First-principles data

## CsCrP$_2$Se$_3$S$_4$ (C2, no. 5)
r2SCAN+rVV10 results
maximum sphere-projected spin moment: 2.75 μ_B

## FeRh$_4$Ga$_5$ (P4/mmm, no. 123)
DFT-r2SCAN results
maximum sphere-projected spin moment: 2.43 μ_B

## CeZnTl (P63/mmc)
DFT-r2SCAN results
maximum sphere-projected spin moment: 1.15 μ_B

## HfZrCo$_2$Zn (Imm2, no. 44)
DFT-r2SCAN results
maximum sphere-projected spin moment: 0.88 μ_B

## Sc$_8$TiGa$_2$ (C2/m, no. 12)
DFT-r2SCAN results
maximum sphere-projected spin moment: 1.33 μ_B

## V$_5$As$_3$ (I4/mcm, no. 140)
DFT-r2SCAN results
maximum sphere-projected spin moment: 1.11 μ_B
average spin splitting within 1 eV below the valence band maximum: 0.018 eV
mean spin splitting ⟨ΔE$_s$⟩ of the empty bands (lowest 1 eV): 0.021 eV
max. current spin polarization P$_{max}$: 0.0 %
energy of the most stable non-altermagnetic spin configuration with respect to the most stable altermagnetic one: 15 meV per magnetic atom

## BaCuCmO$_2$(BO$_3$) (P4bm, no. 100)
r2SCAN+U results
maximum sphere-projected spin moment: 6.52 μ_B
average spin splitting within 1 eV below the valence band maximum: 0.011 eV
mean spin splitting ⟨ΔE$_s$⟩ of the empty bands (lowest 1 eV): 0.009 eV
energy of the most stable non-altermagnetic spin configuration with respect to the most stable altermagnetic one: 0.0 meV per magnetic atom

## Ba$_2$NpO$_2$N$_2$ (I4/mmm, no. 139)
DFT-r2SCAN results
maximum sphere-projected spin moment: 1.21 μ_B

## MnInCrO$_4$ (Imma, no. 74)
r2SCAN+U results
maximum sphere-projected spin moment: 4.06 μ_B
energy of the most stable non-altermagnetic spin configuration with respect to the most stable altermagnetic one: -2.9 meV per magnetic atom

## HfCr$_6$Ga$_6$ (Imm2, no. 44)
DFT-r2SCAN results
maximum sphere-projected spin moment: 2.74 μ_B
energy of the most stable non-altermagnetic spin configuration with respect to the most stable altermagnetic one: -167 meV per magnetic atom

## In$_5$Ti$_2$Cl$_{12}$ (C2/m, no. 12)
r2SCAN+U+rVV10 results
maximum sphere-projected spin moment: 0.79 μ_B

## ULa3Rb3Se8 (R-3m, No. 166)
r2SCAN+rVV10 results
maximum sphere-projected spin moment: 2.01 μ_B